compound, space group, system, theory, remark, result
intermetallic ZnBi2, #164, under +3.6% shear between [1-100] and [0001], DFT (PBEsol), "doubtful: the cells may differ in a second way, such as a distortion that only some of them made, so their differences needn't come from the stated change", density of electronic states g(E) within roughly 0.2 eV on either side of the Fermi level 0.466 states/eV per atom
lead zirconium oxide Pb4Zr3O10, #139, -, DFT (r2SCAN), -, optical reflectivity at a wavelength of 589 nm 20.92 %; refractive index at 589 nm 2.686; k at 589 nm 0.000; refractive index at 193 nm 2.394; k at 193 nm 1.978; photon energy at which the absorption coefficient reaches 10 μm⁻¹ 3.403 eV